{"compound": "hydroxylated bixbyite In2O3(111), with 3.4 bridging OH per nm²", "system": "N atom (in C6H18N3Ti; bonded to 2 C and Ti, and to In of the surface; one of 2 alike) of the adsorbed product of the step O-H* + Ti(NMe2)4 → O-Ti(NMe2)3* + HNMe2, coverage 0.56 per nm²", "method": "PBEsol ΔSCF on r2SCAN+rVV10 geometries", "remark": "its lab check passed, but had no case like this; the product may have lower forms", "core-level N 1s binding energy (from the vacuum level of the adsorbate-free surface, calibrated to one measured line) [eV]": 402.53}
{"compound": "bare Pd(111)", "system": "N atom (in C2H6N; bonded to 2 C, and to 2 Pd of the surface) of the adsorbed product of the step Ti(NMe2)4 → Ti(NMe2)3* + NMe2*, coverage 0.95 per nm²", "method": "RPBE ΔSCF on r2SCAN+rVV10 geometries", "remark": "its lab check passed, but had no case like this; the product may have lower forms", "core-level N 1s binding energy (from the Fermi level, calibrated to one measured line) [eV]": 397.92}